Simulation summary

At the PBEsol level, rutile-structured TiO$_{2}$ with 1 aluminum substituted for titanium and 1 interstitially incorporated hydrogen per 8 formula units (pseudomorphic (110) film on MoO$_{2}$, lowest-energy arrangement identified, space group P1, parent rutile axes, a ≤ b, single-domain constant-strain response at 0 K) (remark: the same calculation in r2SCAN+rVV10 missed its lab check; undoped rutile TiO2 comes out much too soft) shows a lowest eigenvalue of ε(0) of 33.3, an intermediate principal static dielectric constant of 53.1 and a static dielectric constant κ along the highest-permittivity principal axis of 78.6.
According to PBE0-D3(BJ), gaseous MoCpH(CO)3 has a r$_{min}$(Mo–C), centre to ligand of 1.963 Å, a d$_{max}$(Mo-C), center to ligand of 2.377 Å, a r(Mo-H) between the central atom and the ligand of 1.700 Å, a central Mo atomic charge from intrinsic atomic orbitals of 0.47 e and a QTAIM atomic charge q(Mo) at the central atom of 1.33 e.